Computed values

gaseous ScCl2(NCMe), name: (acetonitrile)dichloroscandium; ωB97M-V//ωB97X-D3(BJ) (remark: not checked against measurements); adiabatic ionization energy 6.02 eV
amorphous InGaZnO_x (In/Ga/Zn molar ratio 1/1/2), O atom (bonded to 2 Ga and 1 Zn at 1.82 to 1.99 Å), quenched sample no. 2, free of defects; r²SCAN (remark: such values missed their lab check; a learned potential made the glass); quadrupole coupling C_Q of ¹⁷O 5.58 MHz; field-gradient asymmetry η 0.38
adsorbed OH on the (111) surface of copper, simulation cell of 0.9 nm² in the surface plane; rev-vdW-DF2; work function (1.1 per nm²) 4.58 eV; mean Bader charge per adsorbate (1.1 per nm²) -0.58 e; work function (4.4 per nm²) 3.90 eV; mean Bader charge per adsorbate (4.4 per nm²) -0.59 e; work function (6.7 per nm²) 4.01 eV; mean Bader charge per adsorbate (6.7 per nm²) -0.58 e
complexation reaction [Ru(H2O)6]³⁺ + C4H5NO4²⁻ = [Ru(C4H5NO4)(H2O)3]⁺ + 3 H2O in water, ligand, in any protonation state: iminodiacetate; r2SCAN-D4/SMD//B3LYP-D4 with no outer waters (remark: the same calculation in ωB97M-V/SMD missed its lab check; the method's mean absolute error on like measurements is 8.8 log units); log10 of the binding constant at 25 °C 45.5
gas-phase reaction CH3CH(CH3)CH2CH(CH3)CH3 → CH3CH(CH3)CH2CHCH3 + CH3; optB88-vdW//PBE0-D3(BJ) (remark: not checked against measurements); reaction enthalpy at 298 K 346.4 kJ/mol
Hf0.5Zr0.5O2 in the polar orthorhombic Pca2_1 structure with Y replacing 6.25% of the cations and O vacancies on 1.56% (compensating) and 3.12% (uncompensated) of the O sites, zero stress, single Hf15Zr15Y2O61 SQS, single domain, axis 1 ∥ long axis, axis 3 ∥ P (fluorite reference); HSE (remark: not checked against measurements); elastic constant C11 334 GPa; elastic constant C22 382 GPa; elastic constant C33 375 GPa; elastic constant C23 127 GPa; elastic constant C13 103 GPa; elastic constant C12 134 GPa
Pca2_1 HfO2 (101) slab in vacuum (8 cation layers), top and bottom surfaces each losing 3 O per 36 Å² cell and gaining 2 F per O lost, polar direction c; PBEsol on r2SCAN+rVV10 geometries (remark: not checked against measurements); energy of the crystal that it was cut from relative to the bulk monoclinic (P21/c) phase 60.0 meV per cation
free pair of neutral bromine and rhenium atoms, lowest state found, V(r)/(Z_1Z_2e²/4πε_0r); scalar-relativistic r2SCAN (remark: not checked against measurements); screening function (0.8 Å apart) 0.0114; screening function (0.9 Å apart) 0.00795; screening function (1 Å apart) 0.00557